BaZn3Al2 (Cmcm) by r2SCAN+rVV10 → K$_0$ 59 GPa
Cu$_2$CdGeTeS$_3$ (Cm) by HSE06 → net magnetization 0.0 μB per atom
Y$_3$Co$_{13}$B$_2$ (P6/mmm) by r2SCAN → highest magnetic moment on any atom 1.92 μB, μ_0M_s 0.88 T, Fermi-level spin polarization magnitude 67 %, energetic preference for ferromagnetism over the lowest-lying alternative ordering 4 meV per magnetic atom
In4AsP3 (I-42m), temperature: 300 by Boltzmann equation in r2SCAN+rVV10 → average lattice thermal conductivity at 300 K (r2SCAN+rVV10) 40.0 W/(m K), lowest principal lattice thermal conductivity at 300 K from the phonon Boltzmann equation with r2SCAN force constants 39.28 W/(m K), κ$_{ph}$ anisotropy ratio (max/min, 300 K, r2SCAN-BTE) 1.03, mean fractional phonon linewidth at T = 300 K from r²SCAN Boltzmann transport calculations 0.62 %, relative coherence contribution to the lattice thermal conductivity at 300 K (BTE, r2SCAN) 0.30 %
Cu2SnTeS2 (Imm2) by HSE06 → theoretical band gap 0.8 eV
defect chalcopyrite CdGa$_2$Te$_4$, temperature: 300 by Boltzmann equation in r2SCAN → average κ$_L$ at 300 K (BTE, r2SCAN) 3.56 W/(m K), lattice thermal conductivity along the least conductive direction at 300 K (r2SCAN) 3.36 W/(m K), κ$_{ph}$ anisotropy ratio (max/min, 300 K, r2SCAN-BTE) 1.18, mean fractional phonon linewidth at T = 300 K from r²SCAN Boltzmann transport calculations 1.00 %, relative coherence contribution to the lattice thermal conductivity at 300 K (BTE, r2SCAN) 1.10 %
KTl(CN)$_4$ (I4$_1$/a) by r2SCAN+rVV10 → formation energy per atom 0.3 eV atom⁻¹
CsTi3Bi5 (P6/mmm) by the Boltzmann equation for a metal (r2SCAN, scaled by Ziman's formula, with PBEsol's spin-orbit correction) → phonon-limited resistivity at 77 K from the Ziman formula (r2SCAN, including any spin-orbit correction) 8.24 μΩ-cm